gas-phase dissociation GeEt3 → GeEt2 + C2H5 by B2GP-PLYP-D3(BJ)//ωB97X-D3(BJ) (remark: not checked against measurements) -> bond dissociation energy at 0 K 1.94 eV
loss of SH from Ge(SH)4 to give Ge(SH)3 in the gas phase by ωB97M-V//ωB97X-D3(BJ) (remark: not checked against measurements) -> bond dissociation energy at 0 K 3.06 eV
the gas-phase dissociation Ge(OEt) → Ge + OEt by CCSD(T)//ωB97X-D3(BJ) (remark: not checked against measurements; an atom's spin-orbit lowering may be too small; a structure keeps a stray imaginary mode) -> bond dissociation energy at 0 K 3.71 eV
gas-phase dissociation n-C3F7OCH3 → CH3OCFCF2CF3 + F, parent molecule: heptafluoropropyl methyl ether by r²SCAN-D4//ωB97X-D3(BJ) (remark: not checked against measurements) -> bond dissociation energy at 0 K 5.01 eV
loss of O2CH from Mo(O2CH)3 to give Mo(O2CH)2 in the gas phase by ωB97M-V//ωB97X-D3(BJ) (remark: not checked against measurements) -> bond dissociation energy at 0 K 4.23 eV
gas-phase dissociation InMe2(NH3) → InMe2 + NH3 by ωB97M-V//ωB97X-D3(BJ) (remark: not checked against measurements) -> bond dissociation energy at 0 K 0.50 eV
dissociation of gaseous Sn(OAc) into Sn and OAc by r²SCAN-D4//ωB97X-D3(BJ) (remark: not checked against measurements; an atom's spin-orbit lowering may be too small) -> bond dissociation energy at 0 K 3.84 eV
the gas-phase dissociation TiCpBr → TiBr + Cp by CCSD(T)//ωB97X-D3(BJ) (remark: not checked against measurements) -> bond dissociation energy at 0 K 4.92 eV
the gas-phase dissociation Si2HCl5 → SiCl3 + SiHCl2, parent molecule: pentachlorodisilane by PBE0-D3(BJ)//ωB97X-D3(BJ) (remark: not checked against measurements) -> bond dissociation energy at 0 K 3.15 eV
splitting of a free MoCl3Br2 molecule into neutral MoCl3Br and Br fragments by CCSD(T)//ωB97X-D3(BJ) (remark: not checked against measurements; some of this molecule's thresholds have a large triples correction) -> bond dissociation energy at 0 K 1.27 eV
the gas-phase dissociation Hf(OMe)4(NCMe) → Hf(OMe)3(NCMe) + OCH3, NCMe: acetonitrile by ωB97M-V//ωB97X-D3(BJ) (remark: not checked against measurements) -> bond dissociation energy at 0 K 4.30 eV
gas-phase dissociation Ta(O)Me3 → Ta(O)Me2 + CH3 by B2GP-PLYP-D3(BJ)//ωB97X-D3(BJ) (remark: not checked against measurements) -> bond dissociation energy at 0 K 3.49 eV
loss of CF3 from As(CF3)2 to give As(CF3) in the gas phase by ωB97M-V//ωB97X-D3(BJ) (remark: not checked against measurements) -> bond dissociation energy at 0 K 2.53 eV
splitting of a free CHF2 molecule into neutral CF2 and H fragments by B2GP-PLYP-D3(BJ)//ωB97X-D3(BJ) (remark: not checked against measurements) -> bond dissociation energy at 0 K 2.77 eV
splitting of a free SiF3I molecule into neutral SiF3 and I fragments by CCSD(T)//ωB97X-D3(BJ) (remark: not checked against measurements) -> bond dissociation energy at 0 K 3.36 eV
gas-phase dissociation SiH2(OEt)2 → SiH2(OEt) + OEt by CCSD(T)//ωB97X-D3(BJ) (remark: not checked against measurements; a structure keeps a stray imaginary mode) -> bond dissociation energy at 0 K 5.10 eV